{"compound": "trigonal Mo3CrAl2C2", "space_group": "No. 156", "method": "SevenNet-0 (machine-learned potential)", "remark": "without LO-TO splitting", "highest optical phonon frequency at Γ [cm-1]": 624}
{"compound": "NaSbTe2", "space_group": "R3m", "method": "DFT (PBEsol)", "remark": "without LO-TO splitting", "highest optical phonon frequency at Γ [cm-1]": 168}
{"compound": "tetragonal Zr3Fe2Cu", "space_group": "No. 123", "method": "MACE-MPA-0 (machine-learned potential)", "remark": "without LO-TO splitting", "highest optical phonon frequency at Γ [cm-1]": 195}
{"compound": "hexagonal Hf3AuCu2Zn3", "space_group": "No. 189", "method": "MACE-MPA-0 (machine-learned potential)", "remark": "doubtful: it relaxed to a cell whose proportions differ from the given one's by over 8%; without LO-TO splitting", "highest optical phonon frequency at Γ [cm-1]": 198}
{"compound": "monoclinic barium digermanate (BaGe2O5)", "space_group": "No. 12", "method": "PET-OMat-S (machine-learned potential)", "remark": "without LO-TO splitting", "highest optical phonon frequency at Γ [cm-1]": 762}
{"compound": "orthorhombic Sn2Pb6Se6TeS", "space_group": "No. 44", "method": "PET-OMat-S (machine-learned potential)", "remark": "without LO-TO splitting", "highest optical phonon frequency at Γ [cm-1]": 173}
{"compound": "InGa4Sb5", "space_group": "Imm2", "method": "PET-OMat-S (machine-learned potential)", "remark": "without LO-TO splitting", "highest optical phonon frequency at Γ [cm-1]": 206}
{"compound": "tetragonal Zr4CN", "space_group": "No. 119", "method": "MACE-MPA-0 (machine-learned potential)", "remark": "without LO-TO splitting", "highest optical phonon frequency at Γ [cm-1]": 468}
{"compound": "trigonal UBi2O6", "space_group": "No. 164", "system": "+1% biaxial strain in the (0001) plane", "method": "DFT (PBEsol)", "remark": "without LO-TO splitting", "highest optical phonon frequency at Γ [cm-1]": 636}
{"compound": "tetragonal KNa2PO4", "space_group": "No. 121", "method": "MACE-MPA-0 (machine-learned potential)", "remark": "without LO-TO splitting", "highest optical phonon frequency at Γ [cm-1]": 940}
{"compound": "tetragonal CsPb2F5", "space_group": "No. 139", "method": "DFT-LDA", "remark": "without LO-TO splitting", "highest optical phonon frequency at Γ [cm-1]": 342}
{"compound": "Nb2Pt5Al", "space_group": "Pmmm", "method": "PET-OMat-S (machine-learned potential)", "remark": "without LO-TO splitting", "highest optical phonon frequency at Γ [cm-1]": 302}